DFT results

We ran vdW-DF2 on half-Heusler titanium cobalt antimonide and found that its formation energy is -0.5 eV per atom.
We ran HSEsol on Bi$_7$O$_5$F$_{11}$ in C2 and found that its formation energy is -2.1 eV per atom.
We ran PBE0 on lanthanum calcium oxyborate in Cm and found that its single-crystal elastic constant C33 is 160 GPa, its single-crystal elastic constant C44 is 34.4 GPa and its single-crystal elastic constant C66 is 45.0 GPa.
When Heusler Ni$_2$MnSn is calculated with optB88-vdW, the a-axis length is 6.047 angstrom. As measured, it has a = 6.048 Å (L2_1 (Heusler)).
We ran PBE+D3 on sodium trititanate in P2$_1$/m (remark: the highest of several in any direction) and found that its wavenumber of the LO mode at the zone centre is 935 1/cm.
We ran HSE06+D3 on Au$_2$HfAl in Fm-3m and found that its V/N is 17 A^3/atom.
When Ba$_5$Nb$_4$O$_{15}$ in P-3m1 is calculated with vdW-DF-cx, the formation energy is -3.1 eV per atom.
We ran r2SCANh on aluminate sodalite Ca$_4$Al$_6$WO$_{16}$ in I-43m and found that its polycrystalline shear modulus G is 37.7 GPa, its polycrystalline elastic modulus E is 99.2 GPa, its ν (polycrystalline) is 0.317, its single-crystal elastic constant C11 is 117 GPa, its single-crystal elastic constant C12 is 77.2 GPa and its single-crystal elastic constant C13 is 77.2 GPa.